DFT results

| crystal | space group | system | method | electron work function [eV] |
|---|---|---|---|---|
| ZrMnIr | Imma | (011) surface, ending in 0.75 Zr (out of Zr) over Ir | DFT-r2SCAN | 4.1 |
| ZrRh2Pt | P4/mmm | (100) surface, ending in RhPt over ZrRh | DFT-r2SCAN | 4.8 |
| Y$_{2}$Zn$_{3}$Ge(001) | Fmmm | top layer 2 Y, then ZnGe | DFT-r2SCAN | 2.7 |
| 4H-BaRhO$_{3}$(10-10) | - | top layer Ba$_{2}$O$_{2}$, then 2 O | DFT-r2SCAN | 3.0 |
| Y$_{3}$Co$_{2}$Ge$_{4}$(010) | C2/m | top layer Y$_{3}$Co$_{2}$Ge$_{4}$, then Y$_{3}$Co$_{2}$Ge$_{4}$ | DFT-r2SCAN | 3.9 |
| HoZrSb(101) | I4/mmm | top layer a half layer of Zr, then Ho | r²SCAN+rVV10 | 3.2 |
| Ca$_{5}$Zn$_{2}$In(001) | I4/mcm | top layer 2 Ca, then In | DFT-r2SCAN | 2.8 |
| ScPtSn | P-62c | (11-22) surface, ending in Pt over ScPt | DFT-r2SCAN | 3.9 |
| Sr$_{2}$Pt$_{3}$In$_{4}$(11-20) | P-62m | top layer 2 In, then 2 Sr | DFT-r2SCAN | 3.4 |
| BaCa$_{2}$Mg$_{9}$(10-11) | R-3m | top layer a half layer of Ca, then Mg | DFT-r2SCAN | 2.9 |
| CaBe$_{13}$(100) | Fm-3c | top layer a half layer of Ca, then 2 Be | DFT-r2SCAN | 3.4 |
| EuPd$_{2}$Si$_{2}$(101) | I4/mmm | top layer Eu, then Pd | DFT-r2SCAN | 2.0 |
| GdCoSi$_{3}$(100) | I4mm | top layer GdCoSi$_{3}$, then GdCoSi$_{3}$ | DFT-r2SCAN | 4.1 |
| TmMnGe(10-10) | P-62m | top layer Ge, then Tm | DFT-r2SCAN | 3.9 |
| HgIn$_{4}$As$_{4}$Se(0001) | R3m | top layer a half layer of Hg, then As | r²SCAN+rVV10 | 4.6 |
| Hf$_{3}$CN$_{2}$(010) | Immm | top layer Hf$_{3}$CN$_{2}$, then Hf$_{3}$CN$_{2}$ | DFT-r2SCAN | 2.4 |
| V$_{7}$Al$_{45}$(100) | C2/m | top layer 2 Al, then Al | DFT-r2SCAN | 4.5 |
| Ca$_{2}$InN(021) | Cmcm | top layer CaIn, then N | DFT-r2SCAN | 3.2 |
| YTe$_{2}$(001) | P4/nmm | top layer a half layer of Te, then Y | r²SCAN+rVV10 | 5.8 |
| ω-phase FeCu$_{2}$Al$_{7}$(100) | - | top layer Cu, then 2 Al | DFT-r2SCAN | 4.5 |
| Hf$_{3}$Ge$_{2}$(100) | P4/mbm | top layer Hf, then Ge | DFT-r2SCAN | 3.4 |
| NbRh(001) | P4/mmm | top layer Rh, then Nb | DFT-r2SCAN | 4.3 |
| Ti2ZnGa3 | Cmmm | (001) surface, ending in Ti2Ga over ZnGa2 | DFT-r2SCAN | 4.4 |
| Mn3Al5 | I4/mmm | (101) surface, ending in half a plane of Al over Al and Mn | DFT-r2SCAN | 4.4 |